Simulation summary

SevenNet-0 (machine-learned potential) run on SrNi2Ga2 in #139 finished: mean atomic volume = 18.8 Å³/atom
HSEsol run on K3Ta2FeO9 in #164 finished: calculated largest eigenvalue gap in the neighborhood of the Fermi level = 1.331 eV, calculated highest occupied to lowest unoccupied eigenvalue gap = 1.331 eV, maximum local spin moment = 2.747 μB
DFT-HSE06 run on IrSn2 in Fm-3m (remark: doubtful: it includes the strain energy of another functional's geometry) finished: ΔEf = -0.37 eV atom⁻¹
DFT-HSE06 run on V8W(101) slab in #139, 8.5 Å film (remark: doubtful: it includes the strain energy of another functional's geometry) finished: surface energy σ = 2.78 J/m²